Simulation summary

Formula  Symmetry  System  Functional  Remark  Result
AlGaP$_2$  P$\bar{4}$m2, no. 115  -  DFT (PBE)  -  lowest optical-branch frequency at the BZ center (negative for an imaginary mode) 122.2 1/cm; relative permittivity ε$_r$ (electronic contribution, averaged over directions) 9.337; long-wavelength index of refraction (isotropic average) 3.056
CaCuSnO4  I4mm  at 6 GPa  DFT (PBEsol)  -  atomic volume 11 Å³/atom
CoAuNi2Si4  Pm  -2% biaxial strain in the (001) plane  DFT (PBEsol)  -  electronic density of states near the Fermi level (within about 0.2 eV) 0.319 states/eV per atom; average in-plane stress (tensile positive) -5.899 GPa
NiAu$_4$  Im$\bar{3}$m, no. 229  lattice fixed to that of NiHg$_4$  WC  doubtful  electronic density of states near the Fermi level (within about 0.2 eV) 0.851 states/eV per atom
SnGeS$_3$Se  P1, no. 1  +1.5% biaxial strain parallel to (001)  DFT-LDA  -  ΔE vs. the undeformed cell 0.422 meV per atom; average in-plane stress (tensile positive) 0.155 GPa
Ca2TiPbO6  P4/mmm  -  MACE-MPA-0 (machine-learned potential)  without LO-TO splitting  highest Γ-point phonon frequency 777 1/cm
AlGaO$_3$  R3c, no. 161  +2.4% biaxial strain parallel to (0001)  r2SCAN meta-GGA  -  electron band mass 0.33 m_0
SiGe  R$\bar{3}$m, no. 166  -  DFT (PBE)  -  elastic tensor component C$_{33}$ 162.6 GPa; elastic tensor component C$_{44}$ 50.23 GPa